DFT results

Formula, Space group, Case, Method, Result
rhombohedral CrTi3N4, R-3m, -, DFT-PBEsol, density of states within about 0.4 eV of the Fermi level 0.434 states/eV per atom; spin polarisation near the Fermi level 3.59 %; largest spin moment on one atom 1.936 μB
tetragonal V3B2, P4/mbm, "point defect Cd_V (12-fold site), site fraction 1/18", DFT (LDA), density of states within about 0.4 eV of the Fermi level 0.442 states/eV per atom
tetragonal CuCaO2, P4/mmm, "point defect Hf_Ca, site fraction 1/8", DFT-PBEsol, density of states within about 0.4 eV of the Fermi level 0.162 states/eV per atom
Cu7Zn, Fm-3m, "Ga substituting for Zn, 1 in 4", r2SCAN+SOC, density of states within about 0.4 eV of the Fermi level 0.278 states/eV per atom